First-principles data

Task: estimate the PBEsol on rescaled r2SCAN geometries result for an unsupported 0.42-nm-thick nanosheet with (110) faces, made of cubic RuAl in Pm3̄m (2 ML, T = 300 K, I ∥ [001]) (remark: not checked against measurements).
Answer: width-normalised ballistic conductance for a chemical potential shift of -0.2 eV 5.90 G₀/nm, width-normalised ballistic conductance for a chemical potential shift of -0.1 eV 5.70 G₀/nm, width-normalised ballistic conductance for a chemical potential shift of +0.1 eV 4.52 G₀/nm and width-normalised ballistic conductance for a chemical potential shift of +0.2 eV 4.32 G₀/nm